Simulation summary

PET-OMat-S (machine-learned potential) gives MgZnTe2 (No. 31) a mean atomic volume of 32.0 Å3/atom.